Computed values

Crystal	Symmetry	Case	Theory	Remark	Result
bulk CoCl2	R-3m	etch reaction CoCl2(s) + 2 HCOOH(g) → Co(HCOO)2(g) + 2 HCl(g)	ωB97M-V//r²SCAN+rVV10	only r2SCAN+rVV10 has a lab check's verdict	overall reaction energy per atom removed 2.67 eV
near-interface N_O defect in a-Al₂O₃/In₂O₃(001) (bixbyite)	-	located in bixbyite-type In₂O₃ at a distance of 7.2 Å from interface 1	r2SCAN	one site in one model; a metastable level in HSE06; the same calculation in HSE06 missed its lab check	transition level above valence band of bixbyite In2O3 (+2/+1) 0.93 eV; transition level above valence band of bixbyite In2O3 (+1/0) 0.52 eV
HfF₄ (100) surface	-	reaction HfH* + F* + H2(g) → HfH2* + HF(g) at a top Hf atom (originally bonded to 6 F), 1.52 nm² surface cell	RPBE//r²SCAN+rVV10	not checked against measurements	reaction energy of the ligand's uptake 1.87 eV
gas-phase reaction PEt3 + HF → PEt2F + C2H6	-	-	ωB97M(2)//PBE0-D3(BJ)	-	reaction enthalpy at 298 K -61.3 kJ/mol
SiOCH, modeled as methylated amorphous SiO₂ with 2.8 Si-CH₃ and 1.4 OH per nm²	-	reaction O-H* + Mo(NtBu)2(NMe2)2 → O-Mo(NtBu)2(NMe2)* + HNMe2 (Mo(NtBu)2(NMe2)2 = bis(tert-butylimido)bis(dimethylamido)molybdenum), surface cell area 1.45 nm², p = 10 Pa	transition-state theory on optB88-vdW//r²SCAN+rVV10	not checked against measurements; one patch of a glass that a learned potential made; the slab may have a lower form	Arrhenius activation energy of desorption of the gaseous product (250 °C) 0.80 eV; log10 of the rate constant of desorption of the gaseous product in s⁻¹ (250 °C) 10.5
bare Ru(0001)	-	(cyclopentadienyl)tris(dimethylamido)hafnium adsorbed on a full inhibitor layer of butanal (bound by butanal → C4H7O* + ½ H2; 3.8 per nm²), 1.57 nm² cell	transition-state theory on optB88-vdW//r²SCAN+rVV10	not checked against measurements; with estimated vibrations	Arrhenius activation energy of molecular desorption (250 °C) 0.85 eV; log10 of the rate constant of molecular desorption in s⁻¹ (150 °C) 9.0; log10 of the rate constant of molecular desorption in s⁻¹ (250 °C) 11.0; log10 of the rate constant of molecular desorption in s⁻¹ (350 °C) 12.3
second transition state in the aqueous cleavage of the Si-N bond of Si(NHSiH3)2(NH2)-NHSiH3 (a cluster model of silicon nitride) by acid hydrolysis with H3O⁺	-	3 further explicit waters, etchant at 1 mol/L, associative path; at this point: H transfer	ωB97M-V/SMD//B3LYP-D4	-	Si-N Wiberg bond order (bond to the leaving group) 0.72; intrinsic atomic orbital charge on the central Si 1.71 e; intrinsic atomic orbital charge on the leaving N -1.16 e
amorphous TiO₂ with 4.1 OH/nm²	-	reaction O-H* + Ru(tmm)(CO)3 → O-Ru(CO)3(tmm·H)* (Ru(tmm)(CO)3 = tricarbonyl(trimethylenemethane)ruthenium) at a full inhibitor layer of pyridine (bound by pyridine + H* → C5H6N*; 1.4 per nm²), less one molecule per cell,, surface cell area 1.46 nm², p = 10 Pa	transition-state theory on r²SCAN+rVV10	not checked against measurements; one patch of a glass that a learned potential made; with estimated vibrations	Arrhenius activation energy of the reaction from the adsorbed state (250 °C) 0.86 eV; log10 of the prefactor of the reaction from the adsorbed state in s⁻¹ (250 °C) 12.7; log10 of the rate constant of the reaction from the adsorbed state in s⁻¹ (250 °C) 4.4; log10 of the reverse rate constant in s⁻¹ (250 °C) 2.4; log10 of the forward rate per site in s⁻¹, ignoring the reverse reaction (250 °C) -3.4
the aqueous cleavage of the Si-C bond of Si(OH)2F-CH3 (a cluster model of a low-k organosilicate) by OH⁻	-	3 further explicit waters, etchant at 1 mol/L, associative path	LC-ωPBE-D3(BJ)/SMD//B3LYP-D4	this method missed its lab check	Gibbs energy of the reactant complex relative to the separated reactants (25 °C) -8.0 kJ/mol; Gibbs energy of the first transition state relative to the separated reactants (Si-O forms and H transfer, 25 °C) 45.3 kJ/mol; Gibbs energy of the intermediate relative to the separated reactants (adduct, 25 °C) 9.3 kJ/mol; Gibbs energy of the second transition state relative to the separated reactants (Si-C breaks and 2 H transfers, 25 °C) 136.5 kJ/mol; Gibbs energy of the product complex relative to the separated reactants (25 °C) -99.1 kJ/mol
an extra Mo atom in phosphosilicate glass with one P to eight Si	-	charge 0, mean over cells' lowest sites	r2SCAN	not checked against measurements; the glass is a bond-switching model	solution energy (against bulk Mo) 2.81 eV; solution energy (against a free Mo atom) -2.80 eV
gaseous SiH3Br	-	-	PBE0-D3(BJ)	-	Si-H distance 1.48 Å; Si-Br distance 2.22 Å
gas-phase dissociative ionization e⁻ + MoO2EtCl → Mo(O)EtCl⁺ + O + 2 e⁻	-	-	B2GP-PLYP-D3(BJ)//ωB97X-D3(BJ)	not checked against measurements	thermochemical threshold energy at 0 K 14.12 eV